Simulation summary

With rVV10, we obtain for Cd2N2Se3S3 (P1) a ΔE_f of 0.15 eV per atom.